Simulation summary

MVS run on 1T-palladium ditelluride, iodine dopant on a tellurium site (I_Te), 8.33% I-doped finished: density of states within about 0.4 eV of the Fermi level = 0.467 states/eV per atom
MACE-MPA-0 (machine-learned potential) run on BaPtZn (P-6m2) finished: shear modulus (Hill average) = 19.61 GPa, Young's modulus (Hill average) = 51.91 GPa, elastic constant C11 = 86.02 GPa, elastic constant C12 = 54.29 GPa, elastic constant C13 = 31.51 GPa, elastic constant C33 = 56.23 GPa
DFT-HSE06 run on C₂TiV, thin film exposing the (11-20) face, roughly 7 angstroms thick, using the ordered phase's crystallographic axes, outermost vanadium atoms replaced by tungsten finished: work function = 4.08 eV
DFT-r2SCAN run on A15 IrNb₃, copper dopant on an iridium site (Cu_Ir), site fraction 1/8 finished: density of states within about 0.4 eV of the Fermi level = 0.738 states/eV per atom
GW (G₀W₀@r2SCAN) run on AlNbO₇Sc₂ (Cm) finished: calculated widest gap near the Fermi level = 6.720 eV, calculated gap between filled and empty levels = 6.720 eV
DD-r2SCANH run on F₆LiRbSi (P312), neutral fluorine vacancy defect (Vac_F), 27-atom supercell finished: calculated widest gap near the Fermi level = 7.080 eV, calculated gap between filled and empty levels = 5.898 eV, net spin moment of the cell = 1 μB, largest spin moment on one atom = 0.236 μB
PBEsol+DMFT run on MnSeO₄ (manganese selenate) (Pnma), nitrogen dopant on an oxygen site (N_O) (2-fold site), 6.25% N-doped (remark: not the ground state) finished: largest lasting moment of a d shell in the paramagnet = 4.855 μB, largest instantaneous moment of a d shell = 4.870 μB
OFR2 run on Al₈Cu₄Zr (Immm) finished: density of states within about 0.4 eV of the Fermi level = 0.332 states/eV per atom